Calculated properties

| Crystal | Symmetry | Method | Remark | Enthalpy of mixing ΔH_mix from the P-4m2 end members CdZnS2 and CdZnSe2 [meV atom⁻¹] |
|---|---|---|---|---|
| Cd2Zn2Se3S | Fmm2 | PBEsol | doubtful: it includes the strain energy of another functional's geometry | 3.468 |